DFT results

compound	system	theory	remark	result
bare Si(100) in the p(2×2) buckled-dimer reconstruction	surface Si atom (bonded to 3 Si, and to N of the adsorbate; 0.4 Å below the adsorbate-free surface's top heavy atom) beside intact adsorbed pyridine, adsorbed at an areal density of 0.85/nm²	PBEsol ΔSCF on r2SCAN+rVV10 geometries	-	Si 2p3/2 binding energy (referenced to the vacuum level of the adsorbate-free surface, calibrated to one measured line) 104.98 eV; silicon 2p3/2 core-electron binding energy shift (ΔCEBE) from the same level in the substrate 0.64 eV
amorphous InGaZnO_x (In/Ga/Zn molar ratio 4/1/1)	O atom (bonded to 2 In and 1 Ga; to 3 In and 1 Ga without the defect; 3.63 Å from the defect) at an O vacancy holding two H (charge 0; as two H on metals; the missing O was bonded to 3 In and 1 Ga; nearest metals In at 2.2 Å, In at 2.2 Å, In at 2.2 Å, Ga at 2.3 Å and In at 3.1 Å)	r2SCAN meta-GGA	such values missed their lab check; a learned potential made the glass	¹⁷O quadrupole coupling C_Q (eQV_zz/h) 2.90 MHz; EFG asymmetry parameter η 0.59
Ge(110):H (1 H per top Ge)	etch step (*Ge)(*GeH)2GeH + NH3(g) → (*Ge)(*GeH)GeH(NH2) + *GeH2 (NH3 breaking the Ge-Ge chain bond), A_cell = 1.36 nm²	r2SCAN+rVV10	its k-points omit Γ, so the gap may be too wide	vacuum-referenced highest occupied eigenvalue of the slab prior to the step -4.97 eV; lowest unoccupied level of the slab relative to the vacuum level before reaction -2.84 eV
the reaction ring-C6* → chain-C6* on Ir(211)	chain-C6: a chain of bare carbon atoms, ring-C6: a ring of bare carbon atoms	optB88-vdW//rev-vdW-DF2	the same calculation in rev-vdW-DF2 missed its lab check	activation energy from the adsorbed reactant 0.90 eV
Cl substituting for Mo at the tetragonal MoSi2(110)/Ta-terminated WC-type TaN(0001) coincidence interface	one impurity atom per 0.71 nm², near-coincidence match of 4:9 surface cells, in-plane rotation 0.1°, misfit accommodated by straining TaN 2.8% and 2.5%	DFT (PBEsol)	the same calculation in r2SCAN missed its lab check; an idealized interface, with no sites tried inside the TaN; the conductor would break within itself first	Δ(2γ_int) per solute atom in the Rice-Wang model, solute on the MoSi2 fracture surface (negative = embrittling) -3.43 eV
reaction [VO2Cl2]⁻ + H2O ⇌ [VO2Cl2(OH)]²⁻ + H⁺ in aqueous solution	-	ωB97M-V/SMD//B3LYP-D4 with 12 explicit outer waters	this method missed its lab check; the method's mean absolute error on like measurements is 1.6 log units	acid ionization constant (pK_a) at 25 °C 5.6; ΔG° of reaction at 25 °C 32.0 kJ/mol
wurtzite AlN co-doped with Li (4.17% of cation sites) and Si (8.33% of cation sites)	zero stress, one Al42Si4Li2N48 special quasirandom structure (SQS)	r2SCAN+rVV10	-	mean Z* of N normal to the c axis -2.52 e; mean c-axis Born effective charge of N -2.67 e
Mo((CH3)3CN)2(CH3NCH2)(N(CH3)2) adsorbed on Si-terminated Mo5Si3(110)	-	rev-vdW-DF2	-	q_Bader(ads) -1.60 e; ΔΦ (after minus before adsorption) at one adsorbate per 1.68 nm² -1.21 eV; ω_max of the adsorbate (harmonic) 3051 cm^-1
the aqueous cleavage of the Si-Ge bond of Si(GeH3)2(OH)-GeH3 (a cluster model of SiGe) by OH⁻	3 further explicit waters, etchant at 1 mol/L, associative path	PBE0-D3(BJ)/SMD//B3LYP-D4	this method missed its lab check	Gibbs free energy of the reactant complex relative to the separated reactants at 25 °C -18.3 kJ/mol; free energy of the Si–O bond-forming transition state TS1 relative to the isolated reactants at 25 °C 47.2 kJ/mol; ΔG for forming the first intermediate, an adduct, from the separate reactants at 25 °C 16.7 kJ/mol; Gibbs energy at 25 °C of the second transition state, where the silicon–germanium bond breaks, referenced to infinitely separated reactants 24.6 kJ/mol; Gibbs free energy of the second intermediate (bond cleaved, new group on the central atom) relative to the separated reactants at 25 °C -11.7 kJ/mol; TS3 free energy referenced to the free reactants (H transfer, 25 °C) -3.1 kJ/mol
reactant complex of the gas-phase reaction Si(CH3)3(NHSi(CH3)3) + HOSiH2OSiH2OH → Si(CH3)3(OSiH2OSiH2OH) + Si(CH3)3(NH2)	singlet; path: proton relay through the neighboring OH; second reactant: a molecular model of a pair of neighbouring silanols; surface modeled: silica	ωB97M-V//ωB97X-D3(BJ)	not checked against measurements	enthalpy minus the summed enthalpies of the isolated reactants, all at 298 K -45.3 kJ/mol
the gas-phase reaction Ga(iPr-amd)3 → Ga(iPr-amd)2 + iPr-amd	iPr-amd: N,N'-diisopropylacetamidinato	a collision-limit estimate on ωB97M-V//PBE0-D3(BJ)	not checked against measurements	upper bound on log10(k∞/s⁻¹) at 200 °C -18.1; upper bound on log10(k∞/s⁻¹) at 300 °C -11.0; upper bound on log10(k∞/s⁻¹) at 400 °C -6.1
β-Si3N4(0001) with 6.0 Si-H and 6.0 NH per nm²	recoil ejection of NH from the surface, recoil: 11.21 eV to whole NH, direction: outward normal, N-Si bonds to surface: 2, depth of group's N below highest atom: 1.22 Å, cell: 1.50 nm², temperature: 0 K, one trajectory	r2SCAN molecular dynamics	-	net rise of the NH over the first 80.44 fs 3.50 Å; net rise of the NH over the first 106.24 fs 4.00 Å
gaseous Mo(NMe2)3⁺	triplet, cation of: tris(dimethylamido)molybdenum	ωB97X-D3(BJ)	a ground state's spin is unsure	shortest centre–ligand Mo–N bond distance 1.878 Å; longest center-to-ligand Mo–N distance 1.888 Å; smallest ∠(N–Mo–N) 112 °; max. bond angle N-Mo-N 116 °
bare m-HfO2(-111) with adsorbed Si2H6	molecularly adsorbed at 0.76 per nm²	HSE06-D3//r2SCAN+rVV10	not checked against measurements; at best metastable, as a reacted form is lower in r2SCAN+rVV10	adsorption energy, negative when adsorption is favourable -1.35 eV
Ti(NMe2)4 adsorbed on θ-TaN(0001), with a full layer of NH in the places of the next N	molecularly adsorbed at 1.12 per nm²	r2SCAN+rVV10	an idealized termination	E_def(surface) 0.02 eV; adsorbate preparation energy 0.08 eV; interaction energy of the deformed adsorbate and surface -0.92 eV; nonlocal dispersion contribution to the adsorption energy -0.75 eV
reduced-density amorphous InGaZnO4 (ρ = 4.75 g cm⁻³)	In atom (with a share of the trapped electrons; neighbours O at 2.08, 2.19 and 2.24 Å; nearest metal Zn at 2.59 Å; 1.79 Å from the defect) at an O vacancy (charge 0; the missing O was bonded to 2 In and 1 Zn; nearest metals In at 1.8 Å, Zn at 2.2 Å, In at 2.5 Å, Ga at 3.3 Å and In at 3.6 Å)	r2SCAN meta-GGA	such values missed their lab check, which had only other elements; a learned potential made the glass; includes a lasting rearrangement of the glass	¹¹⁵In quadrupolar coupling constant C_Q -337 MHz; EFG asymmetry parameter η 0.66